First-principles data

formula	symmetry	system	method	result
trigonal AlBiO4	P3121, trigonal	-	DFT-PBEsol	mean atomic volume 15 Å^3/atom
tetragonal YH2F	P4/mmm, tetragonal	6 GPa	DFT-PBEsol	volume change -10.52 %
orthorhombic TiNbAl4	Amm2, orthorhombic	-	DFT-r2SCAN	DOS within ~0.2 eV of EF 0.575 states/eV per atom
monoclinic Ga2Al2N3Sb	Pm, monoclinic	-2.25% equibiaxial strain in (001), other strain components zero	LAK	DOS within ~0.2 eV of EF 0.081 states/eV per atom